DFT results

compound	symmetry	case	theory	remark	result	measured
Mg4La2AuAg	Amm2	44% unlike-species pairs, Amm2 ordering	PBEsol	-	volume 24.2 Å³ per atom	-
Zn4O3Te	I-42m	-	CAM-B3LYP	doubtful	computed smallest direct gap 4.180 eV	-
CdGa4As4Se	Cm	-	PBEsol	doubtful: it relaxed to a cell whose proportions differ from the given one's by over 8%	computed smallest direct gap 0.251 eV	-
cinnabar-type mercuric selenide	P3_221	[11-20], [1-100] shear strain component = +3.6%	DD-r2SCANH	-	onset of strong absorption (10 per μm) 2.626 eV; reflectance at 589 nm 31.71 %; refractive index at 589 nm 3.572; extinction coefficient at 589 nm 0.132; refractive index at 193 nm 1.204; extinction coefficient at 193 nm 2.006	unstrained HgSe (F-43m): refractive index = 3.46 (at 589 nm)